First-principles data

[r2SCAN] low-density amorphous InGaZnO₄ (5.24 g/cm³), Zn atom (bonded to 4 O; 3.41 Å from the defect) at an O vacancy (charge +2; the missing O was bonded to 1 In, 1 Ga and 1 Zn; nearest metals In at 1.8 Å, Zn at 2.1 Å, Ga at 2.5 Å, Zn at 2.8 Å and Zn at 3.1 Å) (remark: not checked against measurements; a learned potential made the glass; includes a lasting rearrangement of the glass; without the cell's charged background, about 0.2 eV higher per unit of positive charge; with the core hole its sign may differ): Zn 1s BE shift (initial state only) vs. mean Zn BE of the defect-free film = 0.26 eV, initial-state zinc 1s core-electron binding energy minus that of the same atom without the defect = 0.37 eV
[rev-vdW-DF2] α-cristobalite SiO2(101) with 4.9 single silanols per nm², band of the torsion of OH bonded to Si (mixed with the bend of OH bonded to Hf; one mode per cell) at the reacting site after the step Hf-O-H* + SiH3(NiPr2) → Hf-O-SiH3* + HNiPr2 (earlier: HfCl4 binds at O-H and loses Cl as HCl, then H2O replaces the grafted group's Cl with OH, releasing HCl (three times)), 1.6 nm² cell (remark: such values missed their lab check in r2SCAN+rVV10; the product may have lower forms): wave number (harmonic) = 802 cm-1